Calculated properties

NbRhGe (niobium rhodium germanide) (F-43m, No. 216), B substitutional on Ge (B_{Ge}), at the defect's most favorable μ limit by r2SCAN with HSE06 band edges (remark: further charges may be stable) => formation energy (E_F = E_g/2) 3.00 eV
t-Te, Te self-interstitial (Te_{i}), at the defect's most favorable μ limit by r2SCAN+rVV10 with HSE06 band edges => formation energy (E_F = E_g/2) 2.03 eV
Ga2Te5 (gallium telluride) (Cmc2_1, No. 36), Br substitutional on Te (Br_{Te}), 4a (0, 0.14, 0.57), allowed μ_i giving the lowest defect ΔH_f by r2SCAN+rVV10 with HSE06 band edges => formation energy (E_F = E_g/2) 0.62 eV
cubic antiperovskite Ca3GeO, As substitutional on Ge (As_{Ge}), at the defect's most favorable μ limit by r2SCAN with HSE06 band edges => formation energy (E_F = E_g/2) 0.37 eV
InP3Rb6S14 (C2/c, No. 15), F substitutional on S (F_{S}), 8f (0.07, 0.05, 0.35), growth conditions giving the lowest defect formation energy by r2SCAN+rVV10 with HSE06 band edges => formation energy (E_F = E_g/2) 0.95 eV
2H-MoS2, Ar interstitial defect (Ar_{i}), at the defect's most favorable μ limit by r2SCAN+rVV10 with HSE06 band edges => formation energy (E_F = E_g/2) 3.88 eV
Cu2Ga2S3Se (C2, No. 5), Cu-site vacancy (V_{Cu}), at the defect's most favorable μ limit by r2SCAN with HSE06 band edges => formation energy (E_F = E_g/2) -0.22 eV
KPt2S3 (potassium platinum sulfide) (R-3m, No. 166), Br substitutional on S (Br_{S}), at the defect's most favorable μ limit by r2SCAN with HSE06 band edges => formation energy (E_F = E_g/2) 2.20 eV